First-principles data

1. 4H-silicon carbide, nickel substituting for silicon, 4H polytype, charge -2, spin 1, on the hexagonal site of Si, about C3v symmetry, nucleus: C with 4 Si at 1.87 to 1.91 Å, 4.74 Å from the atom with the most spin, mean of 3 alike: hybrid DFT (HSE06) principal ¹³C hyperfine value (smallest in size) 0.38 MHz, principal ¹³C hyperfine value (middle in size) 0.41 MHz, principal ¹³C hyperfine value (largest in size) 1.20 MHz, core-polarization part of the isotropic ¹³C hyperfine coupling -0.09 MHz